First-principles data

At the r2SCAN level, an In atom (bonded to 5 O and 1 H; to 6 O without the defect; 1.95 Å from the defect) at an O vacancy holding one H (charge +1; as H on metal; the missing O was bonded to 3 In; nearest metals In at 2.1 Å, In at 2.2 Å, In at 2.5 Å, Zn at 3.1 Å and Zn at 3.1 Å) in amorphous ternary oxide containing indium and zinc in a mole ratio of 2 to 1 (remark: such values missed their lab check, which had only other elements; a learned potential made the glass) shows a nuclear quadrupole interaction constant C_Q(¹¹⁵In) of -251 MHz and an asymmetry ηQ of the quadrupole coupling tensor of 0.50.

At the LAK on r2SCAN geometries level, an In atom (bonded to 5 O; 3.60 Å from the defect) at an O vacancy with one H 2.3 Å away (charge -1; as H on metal; the missing O was bonded to 3 In; the metals nearest to the vacant site are In at 1.3 Å, In at 2.0 Å, In at 2.5 Å, In at 3.7 Å and In at 3.8 Å) in amorphous ternary oxide containing indium and gallium in a mole ratio of 3 to 1 (remark: such values missed their lab check, which had only other elements; a learned potential made the glass; the structure isn't a minimum in HSE06; it may ionize in a larger cell; metals trap two of the electrons, and in HSE06 such forms are almost never as stable as charge +1) shows a nuclear quadrupole interaction constant C_Q(¹¹⁵In) of -189 MHz.

At the HSE06 on r2SCAN geometries level, an In atom (bonded to 5 O; to 6 O without the defect; 2.47 Å from the defect) at an O vacancy (charge +2; the missing O was bonded to 3 In and 1 Zn; nearest metals In at 2.5 Å, In at 2.6 Å, Zn at 2.7 Å, In at 2.9 Å and In at 3.4 Å) in a-InGaZnO (In:Ga:Zn = 3:1:1) (remark: such values missed their lab check, which had only other elements; a learned potential made the glass) shows a nuclear quadrupole interaction constant C_Q(¹¹⁵In) of 208 MHz.

According to LAK on r2SCAN geometries, an In atom (bonded to 5 O; to 6 O without the defect; 2.87 Å from the defect) at interstitial H (charge -1; as a hydroxyl; nearest metals In at 2.6 Å, In at 2.6 Å, In at 2.6 Å, Ga at 2.8 Å and In at 2.9 Å) in amorphous ternary oxide containing indium and gallium in a mole ratio of 2 to 1 (remark: such values missed their lab check, which had only other elements; a learned potential made the glass; it may ionize in a larger cell; metals trap two of the electrons, and in HSE06 such forms are almost never as stable as charge +1) has a nuclear quadrupole interaction constant C_Q(¹¹⁵In) of 240 MHz.

At the LAK on r2SCAN geometries level, an In atom (bonded to 5 O and 1 H; to 5 O without the defect; 2.00 Å from the defect) at an O vacancy holding two H (charge 0; as two H on metals; the missing O was bonded to 1 In, 1 Ga and 1 Zn; nearest metals Ga at 1.7 Å, Zn at 2.1 Å, In at 2.2 Å, Zn at 3.4 Å and Ga at 3.5 Å) in amorphous In-Ga-Zn oxide (In:Ga:Zn = 2:1:2) (remark: such values missed their lab check, which had only other elements; a learned potential made the glass) shows a nuclear quadrupole interaction constant C_Q(¹¹⁵In) of 157 MHz.

At the LAK on r2SCAN geometries level, an In atom (bonded to 6 O; 3.79 Å from the defect) at an O vacancy holding two H (charge 0; as two H on metals; the missing O was bonded to 2 In and 1 Zn; nearest metals Zn at 1.9 Å, In at 2.2 Å, In at 2.4 Å, Zn at 3.2 Å and In at 3.4 Å) in amorphous In-Zn oxide (In:Zn = 5:1) (remark: such values missed their lab check, which had only other elements; a learned potential made the glass; the structure isn't a minimum in HSE06) shows a nuclear quadrupole interaction constant C_Q(¹¹⁵In) of 209 MHz.

According to HSE06 on r2SCAN geometries, an In atom (bonded to 5 O; 3.62 Å from the defect) at an O vacancy holding one H (charge +1; as H on metal; the missing O was bonded to 3 Ga; nearest metals Ga at 1.8 Å, Ga at 2.0 Å, Ga at 2.5 Å, Ga at 3.4 Å and In at 3.6 Å) in amorphous In-Ga-Zn oxide (In:Ga:Zn = 1:4:1) (remark: such values missed their lab check, which had only other elements; a learned potential made the glass) has a nuclear quadrupole interaction constant C_Q(¹¹⁵In) of 280 MHz.

According to r2SCAN, an In atom (bonded to 6 O; 3.99 Å from the defect) at interstitial H (charge -1; as H on metal; nearest metals Zn at 1.6 Å, Zn at 1.8 Å, Zn at 3.0 Å, Zn at 3.6 Å and Ga at 3.7 Å) in a-InGaZnO (In:Ga:Zn = 3:1:2) (remark: such values missed their lab check, which had only other elements; a learned potential made the glass; usually not the lowest form at this charge; includes a lasting rearrangement of the glass) has a nuclear quadrupole interaction constant C_Q(¹¹⁵In) of -315 MHz and an asymmetry ηQ of the quadrupole coupling tensor of 0.30.

At the HSE06 on r2SCAN geometries level, an In atom (bonded to 5 O at 2.04 to 2.27 Å) in a-InGaZnO (In:Ga:Zn = 2:3:1) (undefected host, quenched structure no. 6) (remark: such values missed their lab check, which had only other elements; a learned potential made the glass) shows a nuclear quadrupole interaction constant C_Q(¹¹⁵In) of -313 MHz.

According to r2SCAN, an In atom (bonded to 6 O; 2.09 Å from the defect) at an O vacancy (charge +2; the missing O was bonded to 1 In and 2 Ga; nearest metals Ga at 1.9 Å, Ga at 2.1 Å, In at 2.1 Å, In at 3.3 Å and Ga at 3.5 Å) in a-InGaZnO (In:Ga:Zn = 3:2:1) (remark: such values missed their lab check, which had only other elements; a learned potential made the glass; includes a lasting rearrangement of the glass) has a nuclear quadrupole interaction constant C_Q(¹¹⁵In) of 208 MHz and an asymmetry ηQ of the quadrupole coupling tensor of 0.50.

According to r2SCAN, an In atom (bonded to 6 O at 2.15 to 2.30 Å) in amorphous In-Zn oxide (In:Zn = 1:5) (defect-free, quenched sample 6) (remark: such values missed their lab check, which had only other elements; a learned potential made the glass) has a nuclear quadrupole interaction constant C_Q(¹¹⁵In) of 138 MHz and an asymmetry ηQ of the quadrupole coupling tensor of 0.64.

According to LAK on r2SCAN geometries, an In atom (bonded to 6 O; 3.75 Å from the defect) at an O vacancy (charge 0; the missing O was bonded to 4 In; nearest metals In at 1.7 Å, In at 2.0 Å, In at 2.5 Å, In at 2.9 Å and Zn at 3.7 Å) in a-InGaZnO (In:Ga:Zn = 10:1:1) (remark: such values missed their lab check, which had only other elements; a learned potential made the glass) has a nuclear quadrupole interaction constant C_Q(¹¹⁵In) of 245 MHz.

At the LAK on r2SCAN geometries level, an In atom (bonded to 5 O; to 6 O without the defect; 2.84 Å from the defect) at an O vacancy (charge +2; the missing O was bonded to 3 In; nearest metals In at 2.3 Å, In at 2.4 Å, In at 2.8 Å, In at 3.6 Å and In at 3.6 Å) in a-InGaZnO (In:Ga:Zn = 4:1:1) (remark: such values missed their lab check, which had only other elements; a learned potential made the glass; includes a lasting rearrangement of the glass) shows a nuclear quadrupole interaction constant C_Q(¹¹⁵In) of -292 MHz.

At the r2SCAN level, an In atom (bonded to 6 O; 3.77 Å from the defect) at an O vacancy holding one H (charge -1; as H on metal; the missing O was bonded to 1 In and 2 Ga; nearest metals In at 1.8 Å, Ga at 2.0 Å, Ga at 2.2 Å, Ga at 3.3 Å and Ga at 3.5 Å) in amorphous ternary oxide containing indium and gallium in a mole ratio of 1 to 5 (remark: such values missed their lab check, which had only other elements; a learned potential made the glass; metals trap two of the electrons, and in HSE06 such forms are almost never as stable as charge +1) shows a nuclear quadrupole interaction constant C_Q(¹¹⁵In) of -184 MHz and an asymmetry ηQ of the quadrupole coupling tensor of 0.77.

At the r2SCAN level, an In atom (bonded to 5 O; 3.98 Å from the defect) at an O vacancy holding one H (charge +1; as H on metal; the missing O was bonded to 2 In and 2 Zn; nearest metals Zn at 1.9 Å, In at 2.0 Å, Zn at 2.3 Å, In at 2.4 Å and Zn at 3.3 Å) in amorphous ternary oxide containing indium and zinc in a mole ratio of 1 to 2 (remark: such values missed their lab check, which had only other elements; a learned potential made the glass) shows a nuclear quadrupole interaction constant C_Q(¹¹⁵In) of 249 MHz and an asymmetry ηQ of the quadrupole coupling tensor of 0.38.

According to r2SCAN, an In atom (bonded to 6 O; 3.77 Å from the defect) at an O vacancy (charge 0; the missing O was bonded to 1 In and 3 Zn; nearest metals In at 1.8 Å, Zn at 1.9 Å, Zn at 2.1 Å, Zn at 2.7 Å and Zn at 3.7 Å) in amorphous In-Ga-Zn oxide (In:Ga:Zn = 5:1:6) (remark: such values missed their lab check, which had only other elements; a learned potential made the glass) has a nuclear quadrupole interaction constant C_Q(¹¹⁵In) of -201 MHz and an asymmetry ηQ of the quadrupole coupling tensor of 0.66.

According to LAK on r2SCAN geometries, an In atom (bonded to 5 O; to 6 O without the defect; 2.27 Å from the defect) at an O vacancy (charge +2; the missing O was bonded to 2 In and 1 Ga; nearest metals In at 1.9 Å, In at 2.3 Å, Ga at 2.6 Å, Ga at 3.1 Å and In at 3.2 Å) in amorphous ternary oxide containing indium and gallium in a mole ratio of 1 to 1 (remark: such values missed their lab check, which had only other elements; a learned potential made the glass) has a nuclear quadrupole interaction constant C_Q(¹¹⁵In) of -290 MHz.

According to r2SCAN, an In atom (bonded to 5 O; 2.83 Å from the defect) at interstitial H (charge -1; as a hydroxyl; nearest metals In at 2.5 Å, In at 2.7 Å, In at 2.8 Å, In at 2.8 Å and In at 3.1 Å) in amorphous ternary oxide containing indium and zinc in a mole ratio of 1 to 1 (remark: such values missed their lab check, which had only other elements; a learned potential made the glass; it may ionize in a larger cell; metals trap two of the electrons, and in HSE06 such forms are almost never as stable as charge +1) has a nuclear quadrupole interaction constant C_Q(¹¹⁵In) of 144 MHz and an asymmetry ηQ of the quadrupole coupling tensor of 0.65.

At the r2SCAN level, an In atom (bonded to 6 O; 2.56 Å from the defect) at interstitial H (charge +1; as a hydroxyl; nearest metals In at 2.6 Å, In at 2.7 Å, In at 2.8 Å, In at 2.9 Å and In at 2.9 Å) in amorphous form of In2O3 (remark: such values missed their lab check, which had only other elements; a learned potential made the glass; the sign means little, as η is near 1) shows a nuclear quadrupole interaction constant C_Q(¹¹⁵In) of 144 MHz and an asymmetry ηQ of the quadrupole coupling tensor of 0.98.

According to LAK on r2SCAN geometries, an In atom (bonded to 5 O; 2.63 Å from the defect) at an O vacancy (charge +2; the missing O was bonded to 1 In, 1 Ga and 2 Zn; nearest metals Zn at 1.9 Å, Ga at 2.2 Å, In at 2.6 Å, Zn at 2.7 Å and Zn at 3.0 Å) in amorphous InGaZnO4 of low density (4.75 g/cm³) (remark: such values missed their lab check, which had only other elements; a learned potential made the glass; includes a lasting rearrangement of the glass) has a nuclear quadrupole interaction constant C_Q(¹¹⁵In) of 234 MHz.

According to HSE06 on r2SCAN geometries, an In atom (bonded to 6 O; 3.94 Å from the defect) at an O vacancy holding two H (charge +2; as one H on metal and a hydroxyl; the missing O was bonded to 1 Ga and 3 Zn; nearest metals Zn at 1.9 Å, Zn at 2.0 Å, Zn at 2.3 Å, Ga at 3.1 Å and Zn at 3.4 Å) in amorphous In-Ga-Zn oxide (In:Ga:Zn = 2:1:3) (remark: such values missed their lab check, which had only other elements; a learned potential made the glass) has a nuclear quadrupole interaction constant C_Q(¹¹⁵In) of 152 MHz.

At the HSE06 on r2SCAN geometries level, an In atom (bonded to 6 O; 2.90 Å from the defect) at an O vacancy holding two H (charge +2; as one H on metal and a hydroxyl; the missing O was bonded to 2 In and 2 Zn; nearest metals Zn at 1.9 Å, In at 2.2 Å, In at 2.5 Å, Zn at 2.6 Å and Ga at 3.3 Å) in a-InGaZnO (In:Ga:Zn = 1:1:2) (remark: such values missed their lab check, which had only other elements; a learned potential made the glass) shows a nuclear quadrupole interaction constant C_Q(¹¹⁵In) of 240 MHz.

At the HSE06 on r2SCAN geometries level, an In atom (bonded to 5 O; 3.53 Å from the defect) at interstitial H (charge -1; as H on metal; nearest metals Ga at 1.5 Å, Ga at 2.8 Å, Ga at 3.0 Å, Ga at 3.3 Å and In at 3.4 Å) in amorphous ternary oxide containing indium and gallium in a mole ratio of 1 to 2 (remark: such values missed their lab check, which had only other elements; a learned potential made the glass; usually not the lowest form at this charge) shows a nuclear quadrupole interaction constant C_Q(¹¹⁵In) of -232 MHz.